Q: What does revPBE give for tetragonal AlBN₂ (P-4m2, No. 115) (remark: doubtful: the cell and its end members may not have kept one structure)?
A: The enthalpy of mixing ΔH_mix from the F-43m end members BN and AlN is 339.1 meV per atom.

Task: estimate the revPBE result for AlB3N4 (P-43m).
Answer: enthalpy of mixing ΔH_mix from the F-43m end members BN and AlN 300.9 meV per atom